* hexagonal NiTe, (101̄0) slab, 6.9 Å thin film: DFT (PBEsol) mean nearest-neighbour distance 2.541 Å, slab thickness between the outermost nuclei 5.506 Å, shortest interatomic distance 2.497 Å
* rock-salt NaCl in Fm-3m, (110) surface, 5.9 Å film: r²SCAN+D3(BJ) (remark: doubtful: it includes the strain energy of another functional's geometry) γ_surf 0.51 J/m^2; vs measured: NaCl (Fm-3m): surface energy = 0.3 J/m² (in air, splitting)